Simulation summary

r2SCAN meta-GGA predicts that tetragonal CsGe in I4$_1$/acd, No. 142 has a calculated E$_{gap}$ of 1.23 eV.